Calculated properties

We ran r2SCAN meta-GGA on 4H-SiC [P63mc] and found that its mass density is 3.23 g cm⁻³, its decomposition energy (negative if stable) is -294 meV/atom and its atomisation energy per atom is 6.44 eV/atom. Measurements on it find a density of 3.2 g/cm³ (4H). Measurements on SiC (phase not stated) find a cohesive energy of 283 kcal/mol (heat of vaporization).
When Al$_2$CuCa [No. 166] is calculated with r2SCAN meta-GGA, the mass density is 3.54 g cm⁻³, the decomposition energy (negative if stable) is 30 meV/atom and the total density of states (TDOS) at E$_F$ is 0.40 per eV per atom.
We ran r²SCAN+rVV10 on GaAl3O6 [R3] and found that its mass density is 4.69 g cm⁻³, its decomposition energy (negative if stable) is 7 meV/atom and its atomisation energy per atom is 6.19 eV/atom.
When chalcopyrite CuGaS2 [I-42d] is calculated with r²SCAN+rVV10, the mass density is 4.46 g cm⁻³, the decomposition energy (negative if stable) is -67 meV/atom and the atomisation energy per atom is 4.04 eV/atom. Experiment gives CuGaS2 (I-42d) a density of 4.35 g/cm³ (gallite, calculated from X-ray cell).
When gamma-VH$_2$ is calculated with r²SCAN+rVV10, the mass density is 4.82 g cm⁻³, the decomposition energy (negative if stable) is -112 meV/atom, the atomisation energy per atom is 3.46 eV/atom and the total density of states (TDOS) at E$_F$ is 0.44 per eV per atom. Experiment gives it a density of 4.51 g/cm³ and a cohesive energy of 3.42 eV per atom.
When ZnCo$_4$MnGe$_2$ [No. 123] is calculated with r2SCAN meta-GGA, the mass density is 9.03 g cm⁻³, the decomposition energy (negative if stable) is 40 meV/atom, the atomisation energy per atom is 4.04 eV/atom and the total density of states (TDOS) at E$_F$ is 0.43 per eV per atom.
When C-type Lu$_2$Si$_2$O$_7$ is calculated with r2SCAN meta-GGA, the mass density is 6.24 g cm⁻³, the decomposition energy (negative if stable) is -20 meV/atom and the atomisation energy per atom is 6.93 eV/atom. In experiments on it, the density is 6.23 g/cm³ (thortveitite type, monoclinic).
We ran r²SCAN+rVV10 on sodium holmium chloride (Na3HoCl6) [#14] and found that its mass density is 3.09 g cm⁻³ and its decomposition energy (negative if stable) is 2 meV/atom.